Computed values

compound	symmetry	case	theory	remark	result
the reaction CH2CHCHCH2* → CH2CHCHCH* + H* on Ru(10-15)	-	-	r2SCAN+rVV10//rev-vdW-DF2	the same calculation in rev-vdW-DF2 missed its lab check	activation barrier relative to the adsorbed reactant 0.96 eV; transition-state level on the energy profile, with the gas-phase reactant as zero -2.61 eV
*Al(CH₃)₂ClF + *RhF₅ → *Rh(CH₃)F₅ + *Al(CH₃)ClF on the mixed Al/Rh-terminated RhAl(110) surface	-	-	optB88-vdW//rev-vdW-DF2	the same calculation in rev-vdW-DF2 missed its lab check; only an estimate, as no saddle converged; further bonds break past the saddle; the top lies below the separated reactants or products	activation energy relative to the separately adsorbed reactants 0.92 eV
cadmium sulfide	P6₃mc	slip by 1/3[-12-10] on (10-10), between atomic planes 2.35 Å apart, under 2% tensile biaxial strain in the plane	PBEsol on r2SCAN geometries	not checked against measurements	unstable stacking-fault energy, also relaxed sideways 606 mJ/m²
gaseous Mo(MeCp)(CO)(NO)	-	-	ωB97X-D3(BJ)	-	electric dipole moment 4.03 D
a free-standing (100) film of 6 cation layers cut from non-polar orthorhombic (Pbcn) Hf0.5Zr0.5O2	-	indexed on a 4.9 × 5.7 × 5.2 Å cell, Hf and Zr in alternate planes, at +1.5% biaxial strain, bare	r2SCAN+rVV10	not checked against measurements; the k-mesh can miss a band edge	average bulk-based EA of the two surfaces 3.03 eV
monoclinic (P21/c) HfO2 with Al on 12.5% of the cation sites and compensating vacancies on 3.12% of the O sites, with the dopants clustered on neighbouring sites	-	stress-free, Hf28Al4O62 cell	DFT-PBEsol	-	mean static k value at fixed strain 17.4; smallest principal static relative permittivity, strain-clamped 15.2; intermediate principal value of the clamped static dielectric tensor 17.2; highest principal component of the static clamped-strain permittivity 19.9
OH-covered a-SiO₂ with 4.1 OH nm⁻²	-	reaction O-H* + O-SiH2(NEt2)* → (O)2SiH2* + HNEt2 (later ligand exchange; following O-H* + SiH2(NEt2)2 → O-SiH2(NEt2)* + HNEt2; the grafted Si is bonded to one O of the surface), 1.45 nm² cell	rev-vdW-DF2//r2SCAN+rVV10	not checked against measurements; one patch of a glass that a learned potential made	E_rxn to the isolated products, best site sampled 0.14 eV
cubic boron arsenide	F4̄3m	substitutional P impurity at the As site, neutral, 1e20 defects/cm³	HSE06 (partly with r2SCAN force constants) + T-matrix and Boltzmann transport	the same calculation in r2SCAN missed its lab check	average phonon-defect scattering rate at 1.5 THz 0.072 ns⁻¹; average phonon-defect scattering rate at 2 THz 0.23 ns⁻¹; average phonon-defect scattering rate at 3 THz 1.2 ns⁻¹; average phonon-defect scattering rate at 4 THz 4.7 ns⁻¹; average phonon-defect scattering rate at 6 THz 33 ns⁻¹; average phonon-defect scattering rate at 8 THz 54 ns⁻¹
Si–O bond cleavage in the low-k organosilicate cluster model Si(CH₃)₃–OSiH₃ by HF with HCl in aqueous solution	-	3 further explicit waters, etchant at 1 mol/L, its parts already together, direct path with no adduct	ωB97M-V/SMD//B3LYP-D4	this method missed its lab check	electronic energy ΔE of the prereaction complex referenced to the free reactants -34.3 kJ mol⁻¹; electronic energy of the transition state relative to the separated reactants (Si-F forms, Si-O breaks and 3 H transfers) 21.6 kJ/mol; electronic energy ΔE of the product complex referenced to the free reactants -51.6 kJ mol⁻¹
amorphous form of InGaZnO₄	-	O atom (neighbours Ga at 1.87 Å (which has 4 O), Ga at 1.92 Å (5 O), In at 2.09 Å (5 O); 2.91 Å from the defect) at an O vacancy (charge 0; the missing O was bonded to 2 In and 1 Ga; nearest metals In at 1.4 Å, Ga at 1.7 Å, In at 2.2 Å, Ga at 3.7 Å and Ga at 3.7 Å), 1 eV broadening, energy scale calibrated to ZnO's measured peak	LAK with a full core hole on r2SCAN geometries	such values missed their lab check; a learned potential made the glass	O K-edge absorption threshold (taken at a cross-section of 0.25 Mb) 531.58 eV; center of gravity of the O K-edge absorption from 528 to 548 eV 538.48 eV; O K-edge XAS peak position (1st of 2 peaks) 535.6 eV; energy of the 2nd of 2 maxima in the oxygen K-edge X-ray absorption spectrum 541.8 eV
AlMe3 adsorbed on bare tetragonal SrTiO3(001), TiO2-ended	-	coverage 0.83 per nm², intact	ωB97M-V//r2SCAN+rVV10	not checked against measurements; the real surface's reconstruction is left out; counts from the monomer, though the vapour can be largely dimers; at best metastable, as a reacted form is lower in r2SCAN+rVV10	adsorption energy (negative if bound) -2.53 eV
magnesium oxide	-	substitutional P impurity at the O site, net spin 2 μB at charge +1 and 1 μB at charge 0	DD-r2SCAN	such values missed their lab check	vertical emission energy for radiative capture of an electron by the defect in charge state +1 4.29 eV; vertical photoionization energy for electron emission from charge state 0 6.56 eV; vertical emission energy for radiative hole capture at charge state 0 2.07 eV; vertical optical transition energy for hole ionization at q = +1 4.34 eV
gas-phase dissociative electron attachment e⁻ + SnEt2Cl2 → SnEt2Cl + Cl⁻	-	-	B2GP-PLYP-D3(BJ)//ωB97X-D3(BJ)	not checked against measurements	thermochemical threshold at 0 K 0.53 eV
amorphous mixed oxide of indium, gallium and zinc in the atomic proportions 5:1:6	-	O atom (bonded to 2 In and 2 Zn; 2.67 Å from the defect) at interstitial H (charge -1; as H on metal; nearest metals Zn at 1.7 Å, In at 2.0 Å, In at 2.8 Å, In at 3.0 Å and Zn at 3.1 Å)	LAK on r2SCAN geometries	such values missed their lab check; a learned potential made the glass; usually not the lowest form at this charge; the sign means little, as η is near 1	¹⁷O quadrupole coupling constant (C_Q) 1.97 MHz
single Mo adatom at an A step (with a square microfacet) of Ir(111)	-	-	r2SCAN+rVV10	-	energy at the lower step edge relative to the terrace -1.575 eV
gas-phase dissociation Ta(NMe2)2 → Ta(NMe2) + NMe2	-	-	r2SCAN-D4//ωB97X-D3(BJ)	not checked against measurements	BDE(0 K) 3.69 eV